First-principles data

Q: What does transition-state theory with Eckart tunneling on r2SCAN-D4//ωB97X-D3(BJ) give for the gas-phase abstraction Pt(CH3)2(cod) + OH → Pt(cyclo[CH2CH2CHCHCH2CHCHCH])(CH3)2 + H2O (cod: 1,5-cyclooctadiene) (remark: not checked against measurements; overstated, as the saddle lies below the reactants)?
A: The log10(k_∞/cm³ molecule⁻¹ s⁻¹) at 100 °C is -9.3, the log10(k_∞/cm³ molecule⁻¹ s⁻¹) at 200 °C is -9.3, the log10(k_∞/cm³ molecule⁻¹ s⁻¹) at 300 °C is -9.5 and the log10(k_∞/cm³ molecule⁻¹ s⁻¹) at 400 °C is -9.8.

Task: estimate the ωB97M-V//ωB97X-D3(BJ) result for gaseous Al(SiH3)2⁺ (cation of: bis(silyl)aluminium).
Answer: lowest-energy spin multiplicity 1

Q: What does RPBE//rev-vdW-DF2 give for the OH* adlayer on Ni–Si-terminated NiSi(010) (cell axes b < a < c) (periodic surface cell of 1.16 square nanometres) (remark: not checked against measurements; lies above a mixture of thinner and denser layers in rev-vdW-DF2)?
A: The mean reaction energy per adsorbate for forming the adlayer from H₂O(g) and H₂(g), at 3.5 nm⁻² is -0.93 eV and the mean reaction energy per adsorbate for forming the adlayer from H₂O(g) and H₂(g), at 5.2 nm⁻² is -0.94 eV.

Q: What does DFT-r2SCAN give for the Mn interstitial (Mnᵢ) in zinc-blende SiGe (F4̄3m) (ordered compound, not a random alloy, M_tot(q = +2) = 5 μB, M_tot(q = +1) = 4 μB) (remark: the carrier changes its orbital on the way; such barriers missed their lab check, and real ones can be far lower)?
A: The nonradiative electron capture barrier in the Marcus approximation, charge state +2 before capture is 1.54 eV, the classical barrier for hole capture at charge state +1 (configuration-coordinate diagram) is 0.00 eV and the activation barrier for capture of a hole at charge +1, Marcus model is 0.00 eV.

Q: What does DD-RSH-CAM give for a Hf-on-Al substitution (Hf(Al)) in Al₇InN₈ (Cm) (ordered alloy, Wyckoff position 4b, coordinated by 4 N at an average distance of 1.89 Å) (remark: a lower state may be missing; a further charge may be stable; this method missed its lab check)?
A: The highest thermodynamically stable charge state is 1 e and the lowest stable defect charge state is 0.00 e.

Task: estimate the HISS + transition-state theory with r2SCAN prefactors result for oxygen vacancy in amorphous In–Ga–Zn–O (In:Ga:Zn = 1:3:2) (S8 (168-atom structural model)) (remark: a learned potential made the glass; not checked against measurements).
Answer: Arrhenius activation energy of the defect diffusivity (q = +2, 100–400 °C) 1.72 eV and log10 of the Arrhenius prefactor of the diffusivity in cm²/s for charge +2 between 100 and 400 °C -0.7

Q: What does DFT-r2SCAN give for the Mo interstitial (Moᵢ) in monoclinic HfO₂ (P2₁/c) (overall spin moment 1 μB when the defect charge is +1, 0 μB when it is 0) (remark: the spin is unsure; the host also self-traps holes; such barriers missed their lab check, and real ones can be far lower)?
A: The classical barrier for hole capture at charge state 0 (configuration-coordinate diagram) is 2.26 eV.

Task: estimate the r2SCAN + a Boltzmann size-effect model result for Ti2InC (P63/mmc) ((10-10) top surface, current along [-12-10], single crystal with fully diffuse surfaces) (remark: not checked against measurements; its bulk resistivity comes from a calculation that missed its lab check).
Answer: thin-film resistivity at 295 K and 5 nm thickness 29.3 μΩ·cm, thin-film resistivity at 295 K and 10 nm thickness 18.9 μΩ·cm and thin-film resistivity at 295 K and 20 nm thickness 13.4 μΩ·cm

Task: estimate the r2SCAN ΔSCF on r2SCAN+rVV10 geometries result for a Si atom (in C3H9OSi; bonded to O and 3 C) of reacted SiMe3(OMe) (split into C3H9OSi (on Al and Ru) and CH3 (on Al and Ru)) on bare RuAl (110) substrate (at a coverage of 1.00/nm²) (remark: its lab check passed, but had no case like this; other products may be lower).
Answer: binding energy E_b of the silicon 2p3/2 level with respect to the Fermi energy after calibration to one experimental line 101.06 eV

Task: estimate the transition-state theory on r2SCAN-D4//PBE0-D3(BJ) result for the gas-phase reaction Se(NEt2)2 + H2O → Se(NEt2)(OH) + HNEt2 (remark: not checked against measurements; the barrier from the reactants' complex may be much higher).
Answer: log10 of the pseudo-first-order rate constant in s⁻¹ at 100 Pa of co-reactant and 200 °C -8.1, log10 of the pseudo-first-order rate constant in s⁻¹ at 100 Pa of co-reactant and 300 °C -6.3 and log10 of the pseudo-first-order rate constant in s⁻¹ at 100 Pa of co-reactant and 400 °C -5.0

Q: What does harmonic transition-state theory on rev-vdW-DF2 give for the reaction RhCp(CO)2* → Rh(cyclo[CCHCHCHCH])(CO)2* + H* on Rh(111) precovered with 1.3 (Cp) per nm² (periodic surface cell of 1.57 square nanometres) (remark: this method missed its lab check on clean surfaces' barriers; it may split as it lands; the barrier may be too high, as the path starts above the reactants' lowest state; may be too fast, as any rise to the separated fragments isn't counted)?
A: The log10 of the forward rate constant in s⁻¹ at 200 °C is 7.9, the log10 of the forward rate constant in s⁻¹ at 300 °C is 8.7 and the log10 of the forward rate constant in s⁻¹ at 400 °C is 9.3.

Task: estimate the rev-vdW-DF2 result for 2L-WSe₂ on 1L-MoSe₂ (AbA BaB AbA stacking) (sites labeled bottom to top, uppercase for anions and lowercase for cations, strained to the same lattice parameter) (remark: not checked against measurements).
Answer: vertical distance between the adjacent surface atomic planes of layers 1 and 2, counted from the bottom 3.168 Å and vertical distance between the adjacent surface atomic planes of layers 2 and 3, counted from the bottom 3.175 Å

Q: What does ωB97M-V without VV10//ωB97X-D3(BJ) give for gaseous ZrCl2(NH2) (name: amidodichlorozirconium) (remark: not checked against measurements)?
A: The average static electronic dipole polarizability is 12.5 Å³.

Task: estimate the r2SCAN + a Boltzmann size-effect model result for Ni₂LuGe₂ (I4/mmm) ((111)-oriented single crystal, current direction [11̄0], completely diffuse boundary scattering at the surfaces) (remark: not checked against measurements; its bulk resistivity comes from a calculation that missed its lab check).
Answer: 295 K resistivity of a square nanowire, 5 nm × 5 nm cross-section 55.4 μΩ·cm, 295 K resistivity of a square nanowire, 10 nm × 10 nm cross-section 43.2 μΩ·cm and 295 K resistivity of a square nanowire, 20 nm × 20 nm cross-section 36.7 μΩ·cm

Task: estimate the DFT-r2SCAN result for a random bcc W0.917Ru0.083 alloy.
Answer: mean Bader charge per W atom 0.07 e and mean Bader charge per Ru atom -0.72 e

Q: What does DFT-r2SCAN give for an In atom (bonded to 5 O; 3.44 Å from the defect) at interstitial H (charge -1; as H on metal; nearest metals Zn at 1.6 Å, Ga at 1.8 Å, Ga at 2.7 Å, In at 3.1 Å and Ga at 3.3 Å) in amorphous InGaZnO4 (remark: such values missed their lab check, which had only other elements; a learned potential made the glass; usually not the lowest form at this charge)?
A: The ¹¹⁵In quadrupole coupling C_Q (eQV_zz/h) is 178 MHz and the asymmetry parameter of the nuclear quadrupole interaction is 0.68.

Task: estimate the r2SCAN with HSE06 band edges result for the Mo interstitial (Moᵢ) in alpha-quartz GeO₂ (remark: a lower state may be missing; less sure for a partly filled d or f shell; the host's gap may be too narrow).
Answer: (+/0) level relative to the valence band maximum 4.03 eV, donor ionization energy (+/0) 1.46 eV, acceptor ionization energy (0/-) 4.60 eV, (0/-) level's depth below the conduction band minimum 0.89 eV, (-/2-) level relative to the valence band maximum 5.12 eV and (-/2-) level's depth below the conduction band minimum 0.36 eV

Task: estimate the rev-vdW-DF2 result for CCHO adsorbed on Ru(10-11) (remark: this method missed its lab check).
Answer: energy of formation from CH₄(g), H₂O(g) and H₂(g) 1.67 eV

Q: What does DFT-HSE06 give for a Pd-on-Si substitution (Pd(Si)) in quartz (SiO₂) (P3₂21) (global-minimum configuration found for each charge state) (remark: the spin is unsure; the supercell may bias an open shell's anisotropy; not checked against measurements)?
A: The P_min (q = 0), lowest principal value of the elastic dipole tensor P_ij (P > 0 for expansion) is -6.6 eV, the second-largest principal component of the elastic dipole tensor for charge state 0 (positive if the defect expands the lattice) is 3.8 eV and the P_1 in the 0 charge state (elastic dipole principal values ordered P_1 ≥ P_2 ≥ P_3, positive for dilatation of the crystal) is 6.6 eV.

Q: What does ωB97X-D3(BJ) give for the bimolecular gas-phase exchange MoCl₅ + Zn(C₂H₅)₂ → Mo(C₂H₅)Cl₄ + Zn(C₂H₅)Cl?
A: The Mo–Cl interatomic distance for the bond that reacts in the first reactant is 2.28 Å, the Mayer bond order of the first reactant's reacting molybdenum–chlorine bond is 1.13, the Mo partial charge in the first reactant (Hirshfeld scheme) is 0.65 e, the d(Zn–C) of the reacting bond in the second reactant is 1.96 Å, the Mayer bond order of the reacting Zn-C bond in the second reactant is 0.97 and the q_Hirshfeld(Zn) in reactant 2 is 0.48 e.

Q: What does r2SCAN+rVV10 give for a full inhibitor layer of HCOOH (bound by HCOOH → CHO2* + ½ H2) on clean Mo(110) (1.54 nm² surface unit cell, packing density 7.2 molecules/nm²) (remark: the full layer is bonded otherwise than a lone molecule)?
A: The mean interatomic distance of the O-Mo bonds to the surface is 2.10 Å, the mean Bader (QTAIM) charge of a molecule's largest adsorbed fragment is -0.69 e and the change in surface dipole moment per simulation cell from the uninhibited surface (positive when its positive end faces outward) is 1.26 e Å.

Task: estimate the HSE06 on r2SCAN geometries result for an In atom (bonded to 7 O; to 6 O without the defect; 3.18 Å from the defect) at interstitial H (charge +1; as a hydroxyl; nearest metals In at 2.7 Å, In at 2.7 Å, In at 2.9 Å, Ga at 2.9 Å and In at 3.0 Å) in a-InGaO (In:Ga = 1:1) (remark: such values missed their lab check, which had only other elements; a learned potential made the glass).
Answer: ¹¹⁵In quadrupole coupling C_Q (eQV_zz/h) -199 MHz

Q: What does r2SCAN+rVV10 give for the band of the scissor of CH2 bonded to C and N (mixed with the antisymmetric deformation of CH3 bonded to C; antisymmetric deformation of CH3 bonded to N; 3 modes per cell) at the reacting site after the step N-H* + Hf(NEtMe)4 → N-Hf(NEtMe)3* + HNEtMe on AlN(101̄0) surface with each top-layer Al capped by one NH₂ and each top-layer N by one H (slab model with a cell area of 0.9 nm²) (remark: noisy force constants; the product may have lower forms)?
A: The lowest harmonic frequency in the band is 1464 cm-1 and the maximum harmonic wavenumber among the band's modes is 1490 cm-1.

Task: estimate the DFT-r2SCAN result for an O atom (bonded to 3 In and 1 Zn; 3.07 Å from the defect) at an O vacancy (charge 0; the missing O was bonded to 3 In; nearest metals In at 1.4 Å, In at 2.1 Å, In at 2.4 Å, In at 3.3 Å and In at 3.3 Å) in a-InZnO (In:Zn = 2:1) (remark: such values missed their lab check; a learned potential made the glass).
Answer: electric quadrupole coupling constant C_Q of the O-17 nucleus -2.14 MHz and asymmetry parameter of the nuclear quadrupole interaction 0.68